Computed values

Within DFT-PBEsol, LaLuAl2O6 in P-3m1 is found to have a hole effective mass mh* harmonically averaged over directions of 1.927 m0.
Ba2ZrTiO6 in Fm-3m (+1% strain applied along the [110] axis) was studied in DFT-PBEsol (remark: doubtful), where its hole effective mass mh* harmonically averaged over directions equals 1.214 m0.
A 2D sheet of As4Se3S3 was studied in DFT-r2SCAN (remark: doubtful), where its hole effective mass mh* harmonically averaged over directions equals 1.042 m0.
Zn4GeSiO8 in I-4 was studied in DFT (LDA), where its hole effective mass mh* harmonically averaged over directions equals 3.590 m0.